Computed values

Task: estimate the DFT-PBEsol result for the (001) surface of Co4Ni5 in I4/mmm (6.9 Å film).
Answer: density of states N(E) averaged over approximately EF ± 0.2 eV 1.254 states/eV per atom, spin polarization P close to the Fermi level -76.39 % and largest local spin magnetic moment μ_spin 1.908 Bohr magnetons